Computed values

CH3C(CH2)NC(CH2)NCH(CH2)CH2* → CH2CH(CH2)NC(CH2)NC(CH2)CH2* + H* on the Ni/Si-terminated NiSi(010) surface (lattice parameters b < a < c)
functional: harmonic transition-state theory on optB88-vdW//rev-vdW-DF2
remark: the same calculation in rev-vdW-DF2 missed its lab check on barriers
log10 of the forward rate constant in s⁻¹ (200 °C): 5.2
log10 of the forward rate constant in s⁻¹ (300 °C): 6.3
log10 of the forward rate constant in s⁻¹ (400 °C): 7.1
log10 of the backward rate constant in s⁻¹ (300 °C, per site at unit coverages): 5.6

amorphous In-Ga-Zn oxide (In:Ga:Zn = 4:2:3), O atom (bonded to 1 In and 3 Zn; 3.33 Å from the defect) at an O vacancy holding one H (charge -1; as H on metal; the missing O was bonded to 1 In, 1 Ga and 1 Zn; nearest metals Ga at 1.8 Å, Zn at 2.5 Å, In at 2.6 Å, Zn at 3.0 Å and In at 3.5 Å)
functional: LAK on r2SCAN geometries
remark: such values missed their lab check; a learned potential made the glass; it may ionize in a larger cell; metals trap two of the electrons, and in HSE06 such forms are almost never as stable as charge +1
quadrupole coupling C_Q of ¹⁷O: 1.03 MHz

zinc-blende GaP (F-43m), O on P's site next to interstitial H, charge +1, spin 1/2, about Cs symmetry, nucleus: P with 4 Ga at 2.35 to 2.36 Å, 5.82 Å from the atom with the most spin, mean of 2 alike
functional: HSE
remark: this charge is never the stable one; the isotropic part lacks core polarization
principal ³¹P hyperfine value (smallest in size): 30.4 MHz
principal ³¹P hyperfine value (middle in size): 31.1 MHz
principal ³¹P hyperfine value (largest in size): 47.2 MHz

hexagonal lanthanum oxide (P-3m1), Ge_{La}–Ge_{La} pair, charge +1, spin 1/2, about C1 symmetry, nucleus: O with 1 Ge at 1.80 Å and 3 La at 2.52 to 2.72 Å, 1.8 Å from the atom with the most spin, mean of 2 alike
functional: PBEsol on HSE06 geometries
remark: this charge is never the stable one
isotropic ¹⁷O hyperfine coupling a: -37.8 MHz
axial ¹⁷O hyperfine coupling b (A∥ = a + 2b): -15.7 MHz
quadrupole coupling eQVzz/h of ¹⁷O: -4.81 MHz
net spin on the atom (in its Voronoi cell): 0.099 electrons

amorphous mixed oxide of indium, gallium and zinc in the atomic proportions 3:2:1, In atom (bonded to 6 O; 3.32 Å from the defect) at interstitial H (charge +1; as a hydroxyl; nearest metals Zn at 2.3 Å, Ga at 2.4 Å, In at 2.6 Å, Ga at 3.0 Å and In at 3.0 Å)
functional: r²SCAN
remark: such values missed their lab check, which had only other elements; a learned potential made the glass
quadrupole coupling C_Q of ¹¹⁵In: 254 MHz
field-gradient asymmetry η: 0.17

isolated ZnO(0001) slab of 7 cation planes built from the P6_3mc wurtzite phase, 2×2 cell, with 2 × (OH⁻ added on the positive face and H⁺ added on the negative face), doped with 1 In for Zn and 1 N for O per 36 Å² cell, dopants in the middle layers
functional: PBEsol on r2SCAN+rVV10 geometries
remark: not checked against measurements; sensitive to the arrangement of H; its sign can depend on which middle layer the dopants took
change on doping in the vacuum-level step (polarization's positive face minus polarization's negative face): -0.35 eV

reaction SiCH3* → CH3* + Si* on Si-terminated TaSi2(10-12) precovered with 11.8 Si per nm², surface cell area 1.53 nm²
functional: harmonic transition-state theory on RPBE//rev-vdW-DF2
remark: the surface itself rearranges; the barrier may be too high, as the path starts above the reactants' lowest state
log10 of the forward rate constant in s⁻¹ (200 °C): -8.6
log10 of the forward rate constant in s⁻¹ (300 °C): -4.8
log10 of the forward rate constant in s⁻¹ (400 °C): -2.2
log10 of the backward rate constant in s⁻¹ (300 °C, per site at unit coverages): -8.2

wurtzite aluminum nitride, Mg_{Al}–Ga_{Al} pair, charge 0, spin 1/2, about Cs symmetry, nucleus: Mg with 4 N at 1.99 to 2.24 Å, part of the defect, 2.24 Å from the atom with the most spin
functional: HSE
remark: the isotropic part lacks core polarization
principal ²⁵Mg hyperfine value (smallest in size): 5.23 MHz
principal ²⁵Mg hyperfine value (middle in size): 10.6 MHz
principal ²⁵Mg hyperfine value (largest in size): 10.6 MHz

unpassivated Ge(100) reconstructed into asymmetric dimers with p(2×2) periodicity, band of the Ge-N stretch of N bonded to two C and Ge (one mode per cell) at the reacting site after the step Hf(NMe2)4 → Hf(NMe2)3* + NMe2*, cell area 1.3 nm²
functional: r2SCAN+rVV10
remark: the product may have lower forms
mean length of the stretching bonds: 1.883 Å
Cartesian force constant between the bond's two atoms (along the bond): 13.2 eV/Å²
share of the named motion in the band: 41 %

Ti5Si3 (P63/mcm), Cl migration by the interstitial mechanism, at the highest saddle for diffusion along [001], Cl next to 3 Ti
functional: r²SCAN
Bader charge of Cl: -0.98 e
Bader volume of Cl: 18.3 Å³

reaction HF* → F* + H* on Ru/Si-terminated CsCl-type RuSi(110) precovered with 14.4 F per nm², surface cell area 0.97 nm²
functional: RPBE//rev-vdW-DF2
remark: the surface itself rearranges; the layer rearranges into a lower form than its reference; an adsorbed state may be short-lived; the layer has a lower arrangement that the search missed; counts from the reactant's rearranged layer; the search may have missed a lower arrangement of the layer; may include a further rebuilding of the surface; the layer is metastable; the reactant is unbound in this method, so this means little
activation barrier from the adsorbed reactant: 1.54 eV

amorphous indium gallium oxide with an atomic In:Ga ratio of 2:1, O atom (neighbours Ga at 1.94 Å (which has 4 O), In at 2.17 Å (5 O), In at 2.18 Å (6 O), In at 2.24 Å (6 O)), 1 eV broadening applied, energies calibrated with the experimental ZnO peak, for defect-free quenched realization 5 after reorganising to a lower-energy structure
functional: r2SCAN with half a core hole
remark: such values missed their lab check; a learned potential made the glass
onset of the O K-edge absorption (where the cross-section reaches 0.25 Mb): 532.15 eV
centroid of the O K-edge absorption (over 528 to 548 eV): 538.72 eV
peak energy of the O K-edge absorption (1st of 3 peaks): 533.9 eV
peak energy of the O K-edge absorption (2nd of 3 peaks): 539.7 eV
peak energy of the O K-edge absorption (3rd of 3 peaks): 545.1 eV

ordered Mg0.75Cd0.25Te (P-43m), point defect Al_{i}, alloy with an ordered atomic arrangement
functional: r2SCAN+rVV10 with HSE06 band edges
remark: a lower state may be missing; spin-orbit coupling matters here, and is left out; a charge may not be stable; the host's gap may be too narrow
transition level above valence band (0/-1): 2.50 eV
transition level below conduction band (0/-1): 0.25 eV

Al_Cd-doped wurtzite CdS (P63mc, 6.25% of Cd sites, 1.2×10²¹ cm⁻³), ordered neutral dopants, r2SCAN+rVV10 lattice parameters of the pristine host, spin-orbit coupling neglected
functional: TASK on r2SCAN geometries
remark: not checked against measurements
Fermi level above the conduction band edge (undoped host with as many electrons in rigid bands): 1.203 eV
density of states at the Fermi level (undoped host with as many electrons in rigid bands): 2.4e+21 per eV per cm³

TiSi (Pnma), antisite disorder, long-range order parameter 0.50, where 1 is ordered and 0 random, begun with parallel moments
functional: r2SCAN on PBEsol geometries
remark: the lattice partly rebuilt itself on relaxing; a cell changed shape, which a film might not allow; this functional tends to overestimate metals' moments; relaxed without spin
mean size of an atom's magnetic moment: 0.02 μB
largest size of an atom's magnetic moment: 0.52 μB

AlCl3 adsorbed on Al/Sc-terminated Al3Sc(111) precovered with 5.2 I per nm², 1.16 nm² cell
functional: rev-vdW-DF2
remark: this method missed its lab check on clean surfaces
adsorption energy (negative if bound): -0.98 eV

clean GaAs(110) surface, O atom (bonded to C and Al, and to Ga of the surface) of intact adsorbed AlMe2(OiPr), adsorbate coverage of 0.74 per nm²
functional: r2SCAN ΔSCF on r2SCAN+rVV10 geometries
remark: its lab check passed, but had no case like this
core-level O 1s binding energy (from the vacuum level of the adsorbate-free surface, calibrated to one measured line): 536.60 eV

amorphous InGaZnO4, O atom (neighbours Ga at 1.85 Å (which has 4 O), Zn at 1.99 Å (4 O), Zn at 2.00 Å (4 O), In at 2.44 Å (5 O); 1.94 Å from the defect) at an O vacancy (charge +2; the missing O was bonded to 1 In and 2 Zn; nearest metals Zn at 2.0 Å, In at 2.2 Å, Zn at 2.4 Å, Ga at 2.7 Å and Ga at 2.7 Å), 1 eV broadening, energy scale calibrated to ZnO's measured peak
functional: r2SCAN with half a core hole
remark: not checked against measurements; a learned potential made the glass
peak cross-section of the O K-edge absorption (1st of 3 peaks): 1.13 Mb
peak cross-section of the O K-edge absorption (2nd of 3 peaks): 1.16 Mb
peak cross-section of the O K-edge absorption (3rd of 3 peaks): 0.77 Mb

reaction Ir(cod)(Cp)* → Ir(cyclo[CCH2CH2CHCHCH2CH2CH])(Cp)* + H* on Ir(111) precovered with 5.6 CO per nm², 1.61 nm² cell, cod: 1,5-cyclooctadiene
functional: harmonic transition-state theory on optB88-vdW//rev-vdW-DF2
remark: the same calculation in rev-vdW-DF2 missed its lab check on clean surfaces' barriers; any barrier to entering the layer is left out; may be too fast, as any rise to the separated fragments isn't counted
log10 of the reaction probability per collision from the gas (300 °C, if the layer doesn't block it): -0.3

polar Pca2_1 Hf0.5Zr0.5O2(001) slab between the O faces of two IrO2(100) electrodes shorted together, 8 cation planes thick, ordered alloy, rutile IrO2 strained to fit the film, abrupt single-domain model, polarization counted from cubic fluorite, with 1/2 O removed and 1/2 F added for each outermost cation at its top interface, polarized toward the top interface
functional: LDA on r2SCAN+rVV10 geometries
remark: the same calculation in HSE06 missed its lab check; an electrode reconstructed; the film became distorted at an interface
electron barrier (interface that the polarization points away from): 3.11 eV
electron barrier (interface that the polarization points toward): 1.50 eV
hole barrier (interface that the polarization points away from): 0.87 eV
hole barrier (interface that the polarization points toward): 2.48 eV

vapor-phase ligand metathesis of SiHCl3 with SiH4 giving SiH2Cl2 and SiH3Cl
functional: ωB97M-V//ωB97X-D3(BJ)
remark: not checked against measurements
activation enthalpy at 298 K (from separated reactants, singlet path): 188.8 kJ/mol

4H-SiC (P63mc), Cl on C's site next to interstitial H, on the quasi-cubic site of C, net spin 1 μB at charge +1 and 0 μB at charge 0, in a metastable form at charge 0
functional: DD-r2SCAN + one-dimensional multiphonon theory with HSE06 coupling
remark: depends on the cell's size; near or past the s-wave limit, so it only shows fast capture; such values missed their lab check badly, and real capture can be far faster
direct multiphonon capture cross-section at 300 K (electron capture at charge +1): 1e-13 cm²

amorphous indium zinc oxide with an atomic In:Zn ratio of 1:5, Zn atom (with a share of the trapped electrons; neighbours O at 1.95, 2.02 and 2.02 Å; nearest metal In at 2.55 Å; 4.16 Å from the defect) at interstitial H (charge -1; as a hydroxyl; nearest metals Zn at 2.4 Å, Zn at 2.4 Å, Zn at 2.7 Å, Zn at 2.7 Å and Zn at 3.0 Å)
functional: HSE06 ΔSCF on r2SCAN geometries
remark: not checked against measurements; a learned potential made the glass; it may ionize in a larger cell; metals trap two of the electrons, and in HSE06 such forms are almost never as stable as charge +1; includes a lasting rearrangement of the glass; without the cell's charged background, about 0.2 eV higher per unit of positive charge
core-level Zn 2p binding-energy shift (relative to its element's mean in the defect-free film): -0.21 eV

corundum (alumina), point defect Au_{Al}, net magnetization 0 μB (q = +2), 1 μB (q = +1)
functional: DD-r2SCAN + one-dimensional multiphonon theory with HSE06 coupling
remark: such values missed their lab check badly, and real capture can be far faster
direct multiphonon capture cross-section at 300 K (hole capture at charge +1): 3.6e-23 cm²